First-principles data

formula  case  method  remark  net Mo loading per cycle at T = 100 °C [atoms/nm²]
thermal molybdenum ALD on Mo(110) with allyl(cyclopentadienyl)molybdenum dicarbonyl followed by O<sub>3</sub>  doses: 10 Pa for 2 s then 100 Pa for 10 s, with 5 s purges  a mean-field microkinetic model on rev-vdW-DF2 (worse than guessing on published processes)  this model missed its lab check; the precursor already loosens a ligand as it lands; the model has no sink for the precursor's carbon, so any that stays limits growth; saturation is unsure, as dense layers rebuild the surface; no growth of Mo, with solid MoO2 favoured; that may be false, as this functional puts deposition too far uphill  0.00